Simulation summary

According to r²SCAN ΔSCF, silicon substituting for lanthanum (Si(La)) in hexagonal La2O3 (charge +1, atom: O with 5 La at 2.38 to 2.86 Å, 3.6 Å from the defect) (remark: such values missed their lab check) has an O 1s binding energy shift with respect to the corresponding site in the pristine bulk of -0.19 eV, an O 1s BE shift referenced to the mean over O sites in the pristine host of -0.45 eV, an initial-state term of ΔE_B(O 1s) (defective minus perfect crystal, same site) of -0.29 eV and a ΔE_B(O 1s) due to final-state effects (vs. the same site in the pristine host) of 0.10 eV.
At the HSE06 ΔSCF level, an O atom (bonded to 2 Si at 1.61 to 1.70 Å with an angle of 117°; 3.3 Å from the defect's centre; 0.5 Å into the Si from the interface) at a Si dangling bond (backed by three Si, a model of the Pb1 centre) (charge +1; 1.4 Å into the Si from the interface) in a stack of SiO2-covered Si(001) strained by 1.5% in biaxial compression (remark: atoms' shifts narrowly missed their lab check; one small model of the interface; includes this model's interface dipole) shows a core-level shift (CLS) of O 1s from its mean binding energy inside the pristine (defect-free) amorphous SiO2 of -1.15 eV.